DFT results

Y11Al2Ge8 (#139) was studied in r2SCAN, where its C11 equals 147 GPa, its C12 equals 47.5 GPa, its C13 equals 46.5 GPa, its C33 equals 117 GPa, its C44 equals 38.9 GPa and its C66 equals 59.3 GPa.

Within r2SCAN, Ag3Au2Zn (Cmmm) is found to have a real part of the relative permittivity at 633 nm of -17 and an imaginary part of the dielectric constant at a wavelength of 633 nm of 4.6.

Sr2HfTcO6 (#225) was studied in r2SCAN, where its electric field gradient Vzz at O equals 3.22 ×10²¹ V/m², its oxygen electric field gradient (EFG) asymmetry parameter equals 0.08, its O NQCC (absolute value) equals 1.99 MHz and its highest zero-field quadrupole resonance frequency of the O nuclei equals 0.598 MHz.

Within r2SCAN, HfRhPtAl (#119) is found to have a n(Hf 5d) per atom summed over filled states of 3.0, a barycentre of the filled part of the Hf 5d band referenced to the Fermi energy of -3.69 eV, a n(Rh 4d) per atom summed over filled states of 8.3, a barycentre of the filled part of the Rh 4d band referenced to the Fermi energy of -3.22 eV, a n(Pt 5d) per atom summed over filled states of 8.9 and a barycentre of the filled part of the Pt 5d band referenced to the Fermi energy of -4.61 eV.

Within r2SCAN, AgSnTeO6 (#15) is found to have a n(Ag 4d) per atom summed over filled states of 9.4, a band center ε_4d − E_VBM of occupied Ag states of -2.60 eV, a n(Sn 5s) per atom summed over filled states of 0.6, a band center ε_5s − E_VBM of occupied Sn states of -6.90 eV, a n(Sn 5p) per atom summed over filled states of 0.9 and a band center ε_5p − E_VBM of occupied Sn states of -4.40 eV.

Within HSE06, C15H21N2P (#2) is found to have a calculated lowest direct bandgap of 4.38 eV and a calculated band-gap energy (incl. SOC) of 4.36 eV.

Within r2SCAN, europium(III) phosphate (#14) is found to have a CBM effective mass of 17.00 m₀.

SrFeCmHfO6 (F-43m) was studied in r2SCAN+U, where its energy separation to the next valence band of the same spin equals 0.00 eV.

Within r2SCAN+rVV10 shifted to the HSE06 gap, Zr2Br3Cl3 (#189) is found to have an E_onset (direct absorption, α = 10/μm) of 1.32 eV and an ideal solar cell efficiency for a 0.5 μm thick absorber with direct absorption only of 26.3 %.

Within r2SCAN, Zr3FeCo8 (#160) is found to have a ⟨V_Bader⟩(Zr) of 13.4 Å³, a ⟨V_Bader⟩(Fe) of 13.5 Å³ and a ⟨V_Bader⟩(Co) of 13.4 Å³.

Within HSE06, BaTeSe3 (#11) is found to have a calculated lowest direct bandgap of 1.43 eV, a calculated band-gap energy (incl. SOC) of 1.42 eV and a calculated direct band gap with SOC of 1.42 eV.

ScAsS3 (Pnma) was studied in r2SCAN+rVV10 shifted to the HSE06 gap, where its index of refraction for a-polarized light (589 nm) equals 3.09, its refractive index for 589 nm light polarised parallel to the b-axis equals 3.19 and its refractive index along the c axis at 589 nm equals 3.16.